Computed values

| Crystal | Symmetry | Case | Functional | Remark | Result |
|---|---|---|---|---|---|
| InAsS4 | #82 | Ga-for-In substitution (Ga(In)), on 1 of 5 sublattice sites | GGA-PBEsol | - | substitution energy E_sub -0.31 eV |
| AlW4Nb5(101) surface | #123 | 12.7 Å thick film | HSE06 hybrid DFT | doubtful: it includes the strain energy of another functional's geometry | surface formation energy 3.31 J/m² |
| Bi3ScS6 | #11 | neutral Bi-site vacancy (V(Bi)) (site 1 of 3), 40-atom simulation cell, with respect to the elemental phases | DFT-LDA | doubtful: it includes the strain energy of another functional's geometry | defect formation enthalpy ΔH_f 2.73 eV |
| Sc3RhIn3Sn2 | P31m | neutral Sn vacancy, 27-atom cell | sX-LDA | - | density of states within about 0.4 eV of the Fermi energy 0.420 states/eV per atom |
| RhIr5(110) surface | #38 | 5.8 Å thick film | HSE06 hybrid DFT | - | electron work function 5.04 eV |
| In2Zn3Se6 | #146 | Sb-for-Se substitution (Sb(Se)) (site 1 of 4), on 1 of 18 sublattice sites | GGA-PBEsol | - | substitution energy E_sub 2.08 eV |
| HgNa2F4(001) surface | #12 | 15.3 Å thick film | r2SCAN meta-GGA | - | calculated minimum direct band gap 3.033 eV |
| hcp hafnium(0001) surface | #194 | 12.5 Å thick film | r2SCAN meta-GGA | - | density of states within about 0.2 eV of the Fermi energy 1.096 states/eV per atom |
| MnCr2GeS6 | R3 | - | r2SCAN meta-GGA | - | maximum site-projected spin moment 4.340 Bohr magnetons |
| AlZn2SrSi | #107 | neutral Sr-site vacancy (V(Sr)), 25-atom simulation cell, with respect to the elemental phases | DFT-LDA | doubtful: it includes the strain energy of another functional's geometry | defect formation enthalpy ΔH_f 3.51 eV |
| Ga2SSeTe(010) surface | #8 | 5.8 Å thick film | r2SCAN meta-GGA | - | E_vac − E_CBM 3.96 eV |
| β-molybdenum disilicide | - | Sn-for-Si substitution (Sn(Si)), on 1 of 18 sublattice sites | r2SCAN meta-GGA | - | substitution energy E_sub 2.12 eV |